compound, symmetry, case, functional, remark, result
InSbSe, Cm, -, r²SCAN+D3(BJ), -, directionally averaged hole effective mass (harmonic mean) 0.593 m_0
ZrTiPt2Si2, R3m, -, r2SCAN, -, directionally averaged hole effective mass (harmonic mean) 0.581 m_0
Ca3MgC6, Pm, -, TASK, -, directionally averaged hole effective mass (harmonic mean) 1.207 m_0
CsKPtTe2, Imm2, -, HISS, -, directionally averaged hole effective mass (harmonic mean) 0.619 m_0; modulus of rigidity (Hill average) 8.03 GPa; isotropic Young's modulus in the Voigt–Reuss–Hill (VRH) scheme 21.69 GPa; Poisson's ratio (Hill) 0.351; longitudinal sound velocity vl (polycrystalline) 2.469 km s⁻¹; polycrystalline transverse sound velocity 1.183 km s⁻¹
RbKCl2F12, R-3, -, mBEEF, -, directionally averaged hole effective mass (harmonic mean) 6.038 m_0
Rb5CuBiSb, R3m, -, TASK, doubtful, directionally averaged hole effective mass (harmonic mean) 1.841 m_0
ordered InTe0.5Se0.5, Cm, "freestanding sheet, 4L", LDA, -, directionally averaged hole effective mass (harmonic mean) 1.949 m_0
SrCuTaS4, P2_1/m, -, r2SCAN, doubtful, directionally averaged hole effective mass (harmonic mean) 2.432 m_0
SiO2, Fd-3m, -, LAK, doubtful, directionally averaged hole effective mass (harmonic mean) 1.554 m_0
ordered InSe0.25S1.75, Cm, -, LDA, doubtful: the gap is so narrow that the bands may be inverted, directionally averaged hole effective mass (harmonic mean) 0.531 m_0
Cs2SnCl4I2, I4/mmm, -, SCAN+rVV10, -, directionally averaged hole effective mass (harmonic mean) 1.319 m_0
Pb3SSe2, P2_1/m, -, r2SCAN, doubtful, directionally averaged hole effective mass (harmonic mean) 0.141 m_0
InGaS3, Cc, -, r2SCAN, doubtful, directionally averaged hole effective mass (harmonic mean) 0.881 m_0
GaAlSeS, P3m1, "freestanding sheet, 1 monolayer", r²SCAN+D3(BJ), -, directionally averaged hole effective mass (harmonic mean) 0.279 m_0
K2AuI5, C2/m, -, r2SCAN, doubtful, directionally averaged hole effective mass (harmonic mean) 0.229 m_0
ZnCd5Se3Te2S, Pm, -, HLE17, -, directionally averaged hole effective mass (harmonic mean) 0.363 m_0
InGa3Al6As6Sb4, C2, -, r2SCAN, -, directionally averaged hole effective mass (harmonic mean) 0.181 m_0; ΔE_mix vs. I-4m2 Ga2Al3As3Sb2 and I-4m2 In2Al3As3Sb2 1.240 meV atom⁻¹
CoAsO4, C2/m, "freestanding sheet, 1 monolayer", r²SCAN+D3(BJ), doubtful, directionally averaged hole effective mass (harmonic mean) 4.734 m_0
RbK7H2Cl2Br4, Cm, -, r2SCAN, doubtful: two programs disagree under PBEsol, directionally averaged hole effective mass (harmonic mean) 5.104 m_0
Cs2CaCl2I2, I4/mmm, -, GAM, -, directionally averaged hole effective mass (harmonic mean) 1.270 m_0
SrMoWS6, C2, -, r2SCAN, doubtful, directionally averaged hole effective mass (harmonic mean) 0.641 m_0
AgAl4InSe8, P-42m, -, AK13, -, directionally averaged hole effective mass (harmonic mean) 1.154 m_0
LaTlI, P-3m1, -, LDA, -, directionally averaged hole effective mass (harmonic mean) 0.497 m_0; modulus of rigidity (Hill average) 14.39 GPa; isotropic Young's modulus in the Voigt–Reuss–Hill (VRH) scheme 36.70 GPa; C11 69.37 GPa; C12 24.37 GPa
MnSn2O2Cl2, C2/m, -, r²SCAN+rVV10, not the ground state, directionally averaged hole effective mass (harmonic mean) 1.459 m_0; largest local spin magnetic moment μ_spin 4.285 μ_B